Computed values

Within MACE-MPA-0 (machine-learned potential), MnSb4 (P-1) is found to have a V/N of 27 Å³/atom.
Within PBE, RhCo (R-3m) is found to have a V/N of 13 Å³/atom.
Hf5ZrGa2N2 (Cm) was studied in PBEsol, where its V/N equals 16 Å³/atom.
LaCuAl3 (I4mm) was studied in PET-OMat-S (machine-learned potential), where its V/N equals 20 Å³/atom.
gallium tantalate (Pmc21) was studied in SevenNet-0 (machine-learned potential), where its V/N equals 13 Å³/atom.
Within PBEsol, BaSrSn2O4 (P21) is found to have a V/N of 18 Å³/atom.
NbMoIr2Si2 (Pmc21) was studied in PBE (remark: doubtful), where its V/N equals 15 Å³/atom.
Within MACE-MPA-0 (machine-learned potential), Al2B3N2P3 (Cm) is found to have a V/N of 12 Å³/atom.